Calculated properties

CoAg (space group R$\bar{3}$m, no. 166), pressurized to 4 GPa; HSE; net magnetic moment μ: 1.01 μB per atom
AlB$_4$As$_5$ (space group Imm2, no. 44); MACE-MPA-0 (machine-learned potential); elastic-constant Debye temperature T$_D$: 463.6 K